DFT results

Crystal	Symmetry	System	Functional	Remark	Result
Eu2PBr	R-3m	-	r²SCAN	-	total magnetic moment per atom 3.49 μB per atom
WPdSi	Pnma	-	GGA-PBEsol	without LO-TO splitting	ω_max(Γ) 423 cm^-1
Cu2HgSnSe4	I-4	-	LDA	-	enthalpy of formation -0.25 eV per atom
CaTiPb2O6	P4mm	biaxial ε∥ = -0.75%, (001) plane	HSE	-	computed minimum direct energy gap 3.131 eV
K2CeAg2S4	C2/m	uniaxial strain ∥ [001]: -3%	r²SCAN	-	E_strain 3.659 meV atom⁻¹; σ (uniaxial, tension positive) -1.506 GPa
Pb3ZrTiRuO9	Amm2	biaxial ε∥ = +2.4%, (100) plane	PBEsol+U	-	total magnetic moment per atom 0.12 μB per atom
In6GaAs7	R3	-	evGW0@r2SCAN	-	computed VBM–CBM gap 0.40 eV
Ge6H22N2O6P2	P21/c	-	HSE06+D3(BJ)	doubtful	hole effective mass (harmonic mean over directions) 3.472 m_e
BeCdSi2As4	I-4	-	GGA-PBEsol	-	enthalpy of formation -0.11 eV per atom
Pt2In	P63/mmc	+2% biaxial strain in the (0001) plane	HSE	-	density of states within about 0.2 eV of the Fermi energy 0.256 states/eV per atom; E_strain 16.78 meV atom⁻¹; mean in-plane normal stress in the tension-positive convention 7.613 GPa
WMoIrCu	Pmm2	-	GGA-PBEsol	-	enthalpy of formation -0.03 eV per atom
Ir2InB	Cmcm	uniaxial strain ∥ [010]: +0.5%	GGA-PBEsol	doubtful: the average over energy may be far from the value at the Fermi level itself, and can even change the other way	density of states within about 0.2 eV of the Fermi energy 0.312 states/eV per atom